Q: What does DFT-LDA give for tetragonal SrCuGaN [P4/nmm, no. 129] (remark: doubtful: it includes the strain energy of another functional's geometry)?
A: The formation enthalpy is -0.51 eV atom⁻¹.

Q: What does r2SCAN meta-GGA give for Pb4ZnS4Te [Imm2]?
A: The formation enthalpy is -0.45 eV atom⁻¹.

Task: estimate the DFT-LDA result for tetragonal TaIrPdNi [I-4m2, no. 119] (remark: doubtful: it includes the strain energy of another functional's geometry).
Answer: formation enthalpy -0.45 eV atom⁻¹

Task: estimate the HSE06 hybrid DFT result for Ti6BP2 [P-62m].
Answer: formation enthalpy -1.07 eV atom⁻¹

Task: estimate the r2SCAN meta-GGA result for monoclinic HfZr2Ir6Pt3 [C2/m, no. 12].
Answer: formation enthalpy -0.91 eV atom⁻¹

Task: estimate the optB86b-vdW result for LaCu2HgSi [I4mm] (remark: doubtful: it includes the strain energy of another functional's geometry).
Answer: formation enthalpy -0.38 eV atom⁻¹

Q: What does PET-OMat-S (machine-learned potential) give for trigonal Al4N3P [P3m1, no. 156]?
A: The formation enthalpy is -1.03 eV atom⁻¹.

Task: estimate the MACE-MPA-0 (machine-learned potential) result for Ca6Se3O2 [C2/m].
Answer: formation enthalpy -2.02 eV atom⁻¹